First-principles data

At the r2SCAN+U+rVV10 level, Ni2MnF6 (P42/mnm, no. 136) shows a largest altermagnetic splitting between spin-up and spin-down bands of 0.15 eV, an average AM spin splitting of 0.056 eV and an energy gain of the most stable altermagnetic configuration over the lowest non-altermagnetic one of 7.3 meV per magnetic atom.

According to DFT-HSE06, wolframite-type ScTaO4 (P2/c) has a volume of 11.6 Å³ per atom.

At the r2SCAN+rVV10 level, KFe4AsTe3 (Amm2, no. 38) shows a magnetization M of 0.00 μB/atom.

At the r2SCAN+rVV10 level, Tm2Zr2O5Te2 (I4/mmm) shows a G of 38 GPa and a Young's modulus of 92 GPa.

According to DFT-r2SCAN, Cs2Pu2O7 (I4/mmm, no. 139) has a magnetization M of 0.00 μB/atom.

According to r2SCAN+rVV10, finnemanite (Pb5As3O9Cl) has a D_calc of 7.44 g/cm^3, an E_compound − E_competing phases of -16 meV/atom and an E_coh per atom of 4.27 eV per atom. Experimentally, it has a density of 7.55 g/cm³ (finnemanite, single crystal, calculated from X-ray cell).

At the DFT-PBE level, HgCo2S4 (Fd-3m) shows a calculated band gap of 0.35 eV.

According to r2SCAN+rVV10, PbV2O5 (Pmmn) has an enthalpy of formation of -2.38 eV per atom.

At the r2SCAN+U level, manganese tetrafluoride (P-421m, no. 113) (element: Li) shows an average Li intercalation voltage of 5.72 V and a theoretical specific capacity for lithium insertion of 100 mAh/g.

According to DFT-r2SCAN, K9(CN2)4(N3) (P1, no. 1) has a magnetization M of 0.00 μB/atom.

According to DFT-r2SCAN, Li2Cr3O6 (C2/m, no. 12) has an enthalpy of formation of -2.33 eV per atom.

At the DFT-r2SCAN level, FrRaBiThO6 (P4/nmm, no. 129) shows a D_calc of 9.37 g/cm^3.